* Hf₂NSe [Pmm2]: LDA formation energy -1.38 eV per atom
* ordered Ge₀.₂Si₀.₈C [I4̄m2], uniaxial ε_[110] = +2.4%, ε⊥ = 0: r2SCAN+D3(BJ) (remark: doubtful) electron effective mass m* 0.30 m₀
* ordered AlP₀.₅As₀.₅ [R3m], under biaxial strain of +1.2% in the (0001) plane: GFN1-xTB (tight binding) energy relative to the unstrained structure 2.722 meV per atom, avg. in-plane stress (+ = tension) 1.654 GPa
* rhombohedral aluminum carbide [R3̄m]: PBE length of lattice vector a 3.354 Å, unit-cell edge length c 25.13 Å, calculated density 2.928 g cm⁻³, mean nearest-neighbour distance 1.975 Å; vs expt.: a = 3.33, c = 24.89 Å (X-ray diffraction), density = 2.99 g/cm³ (specific gravity)
* famatinite Cu₃SbS₄, +2% biaxial strain in (001), no Poisson relaxation: PBEsol calculated band-gap energy 0.00 eV; vs expt.: unstrained Cu3SbS4 (famatinite, I-42m): band gap = 0.74 eV (298 K)
* SrHfS3 [Pm-3m]: LAK calculated band-gap energy 1.28 eV
* palladium diselenide, two-dimensional (2D) nanosheet: WC electron effective mass m* 0.66 m₀
* In3P2As [P3m1]: PBEsol calculated band-gap energy 0.28 eV
* ordered In₀.₂Al₀.₈Sb [Cm]: HSE06 calculated band-gap energy 1.71 eV
* RbFeS₂O₈ [P3̄m1]: PBE+U formation energy -1.98 eV per atom
* germanium-II: PET-MAD-S 1.6 (machine-learned potential) modulus of rigidity (Hill average) 36.24 GPa, Hill-averaged Young's modulus 93.54 GPa, relative energy ΔE vs. the lonsdaleite-type polymorph 353.1 meV per atom, ν_VRH 0.290, polycrystalline P-wave velocity 4.363 km/s, shear sound speed (polycrystalline) 2.371 km/s; vs expt.: Ge (Fd-3m): shear modulus = 53 GPa, Young's modulus = 129 GPa, Poisson's ratio = 0.273 (300 K), longitudinal speed of sound = 5.41 km/s; Ge (cubic, Fd-3m): transverse speed of sound = 3.2 km/s
* V3Co2NiSi3 [P3m1], +1.6% uniaxial strain along [1-100]: r²SCAN (remark: doubtful: the run may have ended in a false, metastable or unconverged electronic or spin state) magnetization M 0.11 μB per atom